Formula & Symmetry & Theory & Remark & Mixing energy relative to Ba$_{4}$SbTe$_{2}$Cl and Ca$_{4}$SbTe$_{2}$Cl in the I4/mmm structure [meV per atom] \\
\hline
Ba$_{2}$Ca$_{2}$SbTe$_{2}$Cl & I4/mmm & LDA & doubtful: it includes the strain energy of another functional's geometry & 56.88 \\
Ba$_{3}$CaSbTe$_{2}$Cl & Immm & PBEsol & doubtful: the cell and its end members may not have kept one structure & 36.46 \\
BaCa$_{3}$SbTe$_{2}$Cl & Immm & PBEsol & doubtful: the cell and its end members may not have kept one structure & 31.23 \\